{"formula": "AlN(10-10) with one NH2 adsorbed at each top-layer Al site and one H at each top-layer N site", "case": "F atom (in F5W; bonded to W) of the adsorbed product of the step N-H* + WF6 → N-WF5* + HF, θ = 1.08 nm⁻²", "xc": "HSE06 ΔSCF on r2SCAN+rVV10 geometries", "remark": "its lab check passed, but had no case like this; the product may have lower forms", "F 1s XPS binding energy referred to the vacuum level of the surface before adsorption and calibrated to a single measured peak [eV]": 687.25}
{"formula": "otherwise H-covered Si(001)-2×1", "case": "band of the wag of SiH2 bonded to two Si (mixed with the bend of SiH bonded to Cl and two Si; one mode per cell) at the reacting site before the step Cl* + H* → HCl(g) (with one atom from each of two neighbouring top atoms that aren't dimerised (SiH-Cl and SiH-H); each site atom also has an outer H), 2.4 nm² cell", "xc": "GGA-PBEsol", "harmonic vibrational wavenumber ν̃ [cm^-1]": 617}